Calculated properties

Cu₄Zn₈In (I4/mmm, no. 139) by DFT-r2SCAN → real part of the dielectric function at 633 nm -30, imaginary part of the dielectric constant at a wavelength of 633 nm 23
Sc₂Mg₂Ag₂AuTl (P-4m2, no. 115) by DFT-r2SCAN → real part of the dielectric function at 633 nm -3.6, imaginary part of the dielectric constant at a wavelength of 633 nm 10